(001)-oriented polar orthorhombic Hf0.5Zr0.5O2 (space group Pca2_1) between short-circuited titanium-terminated TiN(111) electrodes (8 cation planes thick, ordered alloy, rock-salt TiN strained to fit the film, abrupt single-domain model, polarization counted from cubic fluorite, polarized from bottom to top, with one O vacancy between cation planes 1 and 2 from the bottom, on a site that is fourfold in the bulk, one per 79 Å², neutral cell) was studied in LDA on r²SCAN+rVV10 geometries (remark: not checked against measurements; the film became distorted at an interface), where its energy of vacancy formation (uncorrected, O2 reservoir at 0 K) equals 6.37 eV.
a shorted capacitor of polar (Pca21) Hf0.5Zr0.5O2 (001) between Mo(110) electrodes (8 cation planes thick, ordered alloy, bcc Mo strained to fit the film, abrupt single-domain model, polarization counted from cubic fluorite, polarized from bottom to top, with one O vacancy between cation planes 5 and 6 from the bottom, on a site that is fourfold in the bulk, one per 79 Å², neutral cell) was studied in RPBE on r²SCAN+rVV10 geometries (remark: not checked against measurements), where its energy of vacancy formation (uncorrected, O2 reservoir at 0 K) equals 5.50 eV.